Calculated properties

KLiTe (P4/nmm) by r²SCAN+rVV10 → ΔHf -1.26 eV atom⁻¹
C15 LuFe2 (Fd-3m), (111) slab, top layer half a layer of Fe, then Lu by r²SCAN → tensile surface stress τ averaged over in-plane directions 2.2 N/m
CuSCN (copper(I) thiocyanate) (P63mc), substitutional P impurity at the S site (PS) by r²SCAN with HSE06 band edges → zero-phonon line (ZPL) for electron capture at q = 0 2.01 eV, lattice relaxation energy for electron capture by the 0 charge state 0.12 eV, PL band maximum ħω_max for radiative capture of a CBM electron in charge state 0 1.89 eV, emission FWHM at room temperature for electron capture in charge state 0 0.18 eV
LaOS (Cmce), neutral O-site vacancy (VO), O-rich conditions by r²SCAN → formation enthalpy 6.81 eV
zinc-blende Si0.5Ge0.5 (F-43m), O interstitial adjacent to a substitutional B impurity at the Si site (O_i–B_Si), compositionally ordered alloy by HSE (remark: at or just beyond a band edge in HSE06) → trap level Et − Ev (+/−) -0.07 eV, trap depth Ec − Et (+/−) 1.16 eV
Ni2Ta9S6 (P-62m), dilute substitutional B impurity at the S site (BS) by r²SCAN (remark: with a chemical potential of -2.06 eV for the replaced atom) → enthalpy of solution from the pure element 0.28 eV
MgGeAs2 (magnesium germanium arsenide) (I-42d), (101) slab, top layer half a layer of As, then Mg, from the bulk band edges by r²SCAN → ionization potential (IP) 4.63 eV
YAM (YAM), Al-site vacancy (VAl), 4e site at (0.09, 0.68, 0.38), most favorable growth conditions for the defect by r²SCAN with HSE06 band edges → defect formation energy of the -3 charge state for EF at the valence band edge 12.07 eV